compound	case	theory	remark	result
surface reaction SiH3Cl(a) → SiH3(a) + Cl(a) on the Si termination of HfSi(210) (unit cell axes b < c < a)	-	r2SCAN+rVV10//rev-vdW-DF2	the same calculation in rev-vdW-DF2 missed its lab check; it probably has a faster way to split	Ea from the adsorbed reactant 0.03 eV; transition-state energy relative to the gas-phase reactant -1.63 eV
the reaction HCl* → Cl* + H* on Si-terminated MnP-type RhSi(011) (axes b < a < c) precovered with 8.8 Cl per nm²	1.58 nm² cell	optB88-vdW//rev-vdW-DF2	the same calculation in rev-vdW-DF2 missed its lab check on clean surfaces' barriers; the saddle has no imaginary mode on a rigid slab	Ea from the adsorbed reactant 0.52 eV; transition-state energy relative to the separately adsorbed products 1.05 eV